{"formula": "adsorbed NH3 on bare Nb(110)", "case": "coverage 0.81 per nm², intact", "xc": "vdW-DF2", "shortest N-Nb bond length between adsorbate and surface [Å]": 2.43}